second transition state in the aqueous cleavage of the Si-O bond of Si(CH3)2(OH)-OSiH3 (a cluster model of a low-k organosilicate) by HF with H3PO4, 3 further explicit waters, etchant at 1 mol/L, its parts already together, associative path; at this point: Si-O breaks and 2 H transfers; ωB97M-V/SMD//B3LYP-D4; Si-O Wiberg bond order (bond to the leaving group) 0.39; intrinsic atomic orbital charge on the central Si 1.72 e; intrinsic atomic orbital charge on the leaving O -0.93 e
the fourth transition state in the aqueous cleavage of the Si-O bond of SiF3-OAl(OH)3⁻ (a cluster model of a silicate of Al) by HF2⁻, 3 further explicit waters, etchant at 1 mol/L, associative path; at this point: Si-O breaks; ωB97M-V/SMD//B3LYP-D4 (remark: continuum solvation is poor at so high a charge); Si-O Wiberg bond order (bond to the leaving group) 0.07; intrinsic atomic orbital charge on the central Si 2.03 e; intrinsic atomic orbital charge on the leaving O -0.96 e
the first transition state in the aqueous cleavage of the Si-O bond of Si(OH)F2-OSiH3 (a cluster model of SiO2) by acid hydrolysis with H3O⁺, 1 further explicit water, etchant at 1 mol/L, associative path; at this point: Si-O forms; ωB97M-V/SMD//B3LYP-D4; Si-O Wiberg bond order (bond to the leaving group) 0.75; intrinsic atomic orbital charge on the central Si 2.04 e; intrinsic atomic orbital charge on the leaving O -1.02 e; Si-O Wiberg bond order (forming bond) 0.22
third transition state in the aqueous cleavage of the Si-O bond of Si-OH at a corner of the cage Si4O6, whose other corners bear H (a cluster model of SiO2) by water (helped by H3PO4), 3 further explicit waters, etchant at 1 mol/L, associative path; at this point: 2 H transfers; ωB97M-V/SMD//B3LYP-D4; Si-O Wiberg bond order (bond to the leaving group) 0.51; intrinsic atomic orbital charge on the central Si 1.87 e; intrinsic atomic orbital charge on the leaving O -0.78 e
fourth transition state (TS4) of H2F3⁻ attack on the Si-O bond of the SiO2 model cluster Si(OH)F2-OSi(OH)3 in water, 3 further explicit waters, etchant at 1 mol/L, associative path; at this point: H transfer; ωB97M-V/SMD//B3LYP-D4; Si-O Wiberg bond order (bond to the leaving group) 0.42; intrinsic atomic orbital charge on the central Si 1.99 e; intrinsic atomic orbital charge on the leaving O -0.90 e
transition state in the aqueous cleavage of the Si-O bond of Si(CH3)2(OH)-OSiH3 (a cluster model of a low-k organosilicate) by H3PO4 with H3O⁺, 3 further explicit waters, etchant at 1 mol/L, its parts already together, direct path with no adduct; at this point: Si-O forms, Si-O breaks and 2 H transfers; ωB97M-V/SMD//B3LYP-D4; Si-O Wiberg bond order (bond to the leaving group) 0.42; intrinsic atomic orbital charge on the central Si 1.64 e; intrinsic atomic orbital charge on the leaving O -0.92 e; Si-O Wiberg bond order (forming bond) 0.38
third transition state in the aqueous cleavage of the Si-O bond of Si(OH)3-OAl(OH)2(H2O) (a cluster model of a silicate of Al) by HF with H3O⁺, 3 further explicit waters, etchant at 1 mol/L, its parts already together, associative path; at this point: Si-O breaks; ωB97M-V/SMD//B3LYP-D4; Si-O Wiberg bond order (bond to the leaving group) 0.05
first transition state in the aqueous cleavage of the Si-O bond of Si-OH at a corner of the cube Si8O12, whose other corners bear H (a cluster model of SiO2) by H3PO4, 3 further explicit waters, etchant at 1 mol/L, associative path; at this point: Si-O forms; ωB97M-V/SMD//B3LYP-D4; Si-O Wiberg bond order (bond to the leaving group) 0.73; intrinsic atomic orbital charge on the central Si 1.91 e; intrinsic atomic orbital charge on the leaving O -0.86 e; Si-O Wiberg bond order (forming bond) 0.25